DFT results

Y2Ir2Ge in C2/c; r2SCAN meta-GGA; nearest-neighbour bond length d(Ir–Ge): 2.55 angstrom; nearest-neighbour bond length d(Y–Ir): 2.90 angstrom
Pd₆PtZn₂ intermetallic in P4₂/mnm, No. 136; r2SCAN meta-GGA; nearest-neighbour bond length d(Pd–Pt): 2.71 angstrom; nearest-neighbour bond length d(Pd–Zn): 2.71 angstrom
La₂ScPt₂ intermetallic in P4/mbm, No. 127; r2SCAN meta-GGA; nearest-neighbour bond length d(La–Pt): 2.96 angstrom; nearest-neighbour bond length d(Sc–Pt): 2.97 angstrom
Ba₃SrPt₈ intermetallic in R3m, No. 160; r2SCAN meta-GGA; nearest-neighbour Pt–Pt distance: 2.77 angstrom; nearest-neighbour bond length d(Ba–Pt): 3.26 angstrom; nearest-neighbour bond length d(Sr–Pt): 3.26 angstrom
yttrium magnesium selenide (Y₆MgSe₈) in Fm-3m, No. 225; r2SCAN+rVV10; nearest-neighbour bond length d(Mg–Se): 2.78 angstrom; nearest-neighbour bond length d(Y–Se): 2.85 angstrom
BaPtIn in C2/m; r2SCAN meta-GGA; nearest-neighbour bond length d(Pt–In): 2.70 angstrom; nearest-neighbour bond length d(Ba–Pt): 3.07 angstrom
Mg₆GaSn intermetallic in Amm2, No. 38; r2SCAN meta-GGA; nearest-neighbour Mg–Mg distance: 3.06 angstrom; nearest-neighbour bond length d(Mg–Ga): 3.08 angstrom; nearest-neighbour bond length d(Mg–Sn): 3.11 angstrom
strontium magnesium palladium germanide (Sr₂MgPd₄Ge₃) in P-4m2, No. 115; r2SCAN meta-GGA; nearest-neighbour bond length d(Pd–Ge): 2.53 angstrom; nearest-neighbour bond length d(Mg–Pd): 2.62 angstrom; nearest-neighbour bond length d(Sr–Pd): 3.33 angstrom
C₁₁H₁₅Cl₂NO₂ in P2₁, No. 4; r2SCAN+rVV10; nearest-neighbour bond length d(H–Cl): 2.03 angstrom
Pt₅InSn intermetallic in P4/mmm, No. 123; r2SCAN meta-GGA; nearest-neighbour bond length d(Pt–Sn): 2.70 angstrom; nearest-neighbour bond length d(Pt–In): 2.82 angstrom
RuLaPO in P4/nmm, No. 129; r2SCAN meta-GGA; nearest-neighbour bond length d(Ru–P): 2.32 angstrom; nearest-neighbour bond length d(La–O): 2.37 angstrom
calcium zirconium niobium nitride (Ca₂ZrNbN₄) in P2/m, No. 10; r2SCAN meta-GGA; nearest-neighbour bond length d(Nb–N): 2.17 angstrom; nearest-neighbour bond length d(Zr–N): 2.24 angstrom; nearest-neighbour bond length d(Ca–N): 2.43 angstrom
rubidium protactinium uranium sulfide (Rb₂PaUS₆) in Fm-3m, No. 225; r2SCAN+rVV10; nearest-neighbour bond length d(U–S): 2.60 angstrom; nearest-neighbour bond length d(Pa–S): 2.62 angstrom; nearest-neighbour bond length d(Rb–S): 3.69 angstrom
PuMoB4 in Pbam; r2SCAN meta-GGA; nearest-neighbour B–B distance: 1.77 angstrom; nearest-neighbour bond length d(Mo–B): 2.37 angstrom; nearest-neighbour bond length d(Pu–B): 2.71 angstrom
CoNi4Pt7 in P-1; r2SCAN meta-GGA; nearest-neighbour bond length d(Ni–Pt): 2.60 angstrom; nearest-neighbour bond length d(Co–Pt): 2.65 angstrom
Ba₂CaGa₂ intermetallic in R-3m, No. 166; r2SCAN meta-GGA; nearest-neighbour Ga–Ga distance: 2.51 angstrom; nearest-neighbour bond length d(Ba–Ga): 3.33 angstrom; nearest-neighbour bond length d(Ca–Ga): 3.74 angstrom
praseodymium niobium oxide (PrNb₃O₉) in P2₁/c, No. 14; r2SCAN meta-GGA; nearest-neighbour bond length d(Nb–O): 1.79 angstrom; nearest-neighbour bond length d(Pr–O): 2.46 angstrom
Hf3Au4Si2 in P-62m; r2SCAN meta-GGA; nearest-neighbour bond length d(Au–Si): 2.45 angstrom; nearest-neighbour Au–Au distance: 2.76 angstrom; nearest-neighbour bond length d(Hf–Au): 2.78 angstrom
C₁₈H₈F₆N₂ in P2₁/c, No. 14; r2SCAN+rVV10; nearest-neighbour bond length d(C–H): 1.08 angstrom; nearest-neighbour bond length d(C–N): 1.16 angstrom; nearest-neighbour bond length d(C–F): 1.34 angstrom; nearest-neighbour C–C distance: 1.37 angstrom
silver gold telluride (Ag₅AuTe₆) in C2/m, No. 12; r2SCAN+rVV10; nearest-neighbour bond length d(Au–Te): 2.74 angstrom; nearest-neighbour bond length d(Ag–Te): 2.85 angstrom
RhAu₃Zn₆ intermetallic in P2₁/m, No. 11; r2SCAN meta-GGA; nearest-neighbour bond length d(Rh–Zn): 2.57 angstrom; nearest-neighbour bond length d(Au–Zn): 2.61 angstrom; nearest-neighbour Zn–Zn distance: 2.62 angstrom
YZnAl in C2/m; r2SCAN meta-GGA; nearest-neighbour bond length d(Zn–Al): 2.58 angstrom; nearest-neighbour bond length d(Y–Zn): 3.04 angstrom
LaCoSn2 in Pnma; r2SCAN meta-GGA; nearest-neighbour bond length d(Co–Sn): 2.53 angstrom; nearest-neighbour bond length d(La–Co): 3.26 angstrom
V3CSe3 in P21/m; r2SCAN meta-GGA; nearest-neighbour bond length d(V–C): 1.96 angstrom; nearest-neighbour bond length d(V–Se): 2.44 angstrom